W2AlGeB2 (#38) by PBEsol -> theoretical density 11.74 g/cm³, decomposition energy (negative if stable) 146 meV/atom, density of states at the Fermi level 0.36 per eV per atom
Ra5Hg3Sb (#65), spin polarisation off by r2SCAN+D4 -> theoretical density 8.06 g/cm³, density of states at the Fermi level 0.589 per eV per atom
K3MoO5 (#139) by r²SCAN -> theoretical density 2.72 g/cm³, energy of cohesion 4.52 eV per atom
CsNdMgTe3 (#63) by vdW-DF-cx -> theoretical density 5.00 g/cm³, decomposition energy (negative if stable) 10 meV/atom
ScSb3Se6 (#14) by r2SCAN+rVV10 -> theoretical density 5.33 g/cm³, decomposition energy (negative if stable) 25 meV/atom, energy of cohesion 3.57 eV per atom
Ag3ScSb2S6 (#148) by r2SCAN+rVV10 -> theoretical density 4.46 g/cm³, energy of cohesion 3.73 eV per atom
Hf12O23 (#8) by r²SCAN -> theoretical density 8.30 g/cm³, decomposition energy (negative if stable) 71 meV/atom, energy of cohesion 7.73 eV per atom
VO (#148) by r²SCAN -> theoretical density 5.53 g/cm³, energy of cohesion 6.00 eV per atom [lab value: VO (cubic, Fm-3m): cohesive energy 6.1555 eV per atom (0 K); VO (cubic, defect NaCl type, Fm-3m): density 5.76 g/cm³]